Calculated properties

With DFT-r2SCAN, we obtain for Hf7Pd16CuSn8 in Fm-3m a volumetric mass density of 11.81 g/cc, a decomposition energy (negative if stable) of 65 meV per atom, a cohesive energy Ec of 5.04 eV per atom and a DOS at the Fermi level of 0.33 per eV per atom. With r²SCAN+rVV10, we obtain for Ag8In7IrTe8Se8 in C2 a volumetric mass density of 6.21 g/cc, a decomposition energy (negative if stable) of 90 meV per atom and a cohesive energy Ec of 3.22 eV per atom. Calculations on Sr15NiCo8Nb8O48 in P1 with r²SCAN+U yield a volumetric mass density of 5.62 g/cc. With DFT-r2SCAN, we obtain for tetragonal Ti₂₄Al₈C₃₁F in P4/mmm (non-spin-polarized) a volumetric mass density of 4.53 g/cc, a cohesive energy Ec of 6.56 eV per atom and a DOS at the Fermi level of 0.271 per eV per atom. Calculations on sillenite Bi₁₂AlO₂₀ with DFT-r2SCAN yield a volumetric mass density of 9.19 g/cc, a decomposition energy (negative if stable) of 31 meV per atom, a cohesive energy Ec of 4.06 eV per atom and a DOS at the Fermi level of 0.38 per eV per atom. With DFT-r2SCAN, we obtain for orthorhombic Sc₆CoNi₂ in Immm a volumetric mass density of 4.40 g/cc, a decomposition energy (negative if stable) of 38 meV per atom, a cohesive energy Ec of 4.50 eV per atom and a DOS at the Fermi level of 0.77 per eV per atom. Calculations on barite-type BaCrO₄ with r²SCAN+rVV10 yield a volumetric mass density of 4.65 g/cc, a decomposition energy (negative if stable) of -181 meV per atom and a cohesive energy Ec of 5.50 eV per atom. In experiments on it, the density is 4.49 g/cm³ (powder, pigment). With DFT-PBEsol, we obtain for cubic ScZr₃N₄ in Pm3̄m a volumetric mass density of 6.69 g/cc, a decomposition energy (negative if stable) of 0 meV per atom and a DOS at the Fermi level of 0.28 per eV per atom. Calculations on tetragonal Ni₄Al in P4/mmm with r²SCAN+rVV10 yield a volumetric mass density of 8.06 g/cc, a decomposition energy (negative if stable) of 8 meV per atom, a cohesive energy Ec of 5.00 eV per atom and a DOS at the Fermi level of 0.69 per eV per atom. With DFT-r2SCAN, we obtain for triclinic Sr₇Nb₆O₂₀N in P1̄ (non-spin-polarized) a volumetric mass density of 5.53 g/cc, a cohesive energy Ec of 6.42 eV per atom and a DOS at the Fermi level of 0.164 per eV per atom. Calculations on orthorhombic Pr₂GeAs in Cmcm with DFT-r2SCAN yield a volumetric mass density of 6.51 g/cc, a decomposition energy (negative if stable) of 10 meV per atom and a DOS at the Fermi level of 0.37 per eV per atom. Calculations on tetragonal Y₂Ni₂In in P4/mbm with DFT-r2SCAN yield a volumetric mass density of 6.85 g/cc, a decomposition energy (negative if stable) of 34 meV per atom, a cohesive energy Ec of 4.49 eV per atom and a DOS at the Fermi level of 0.63 per eV per atom.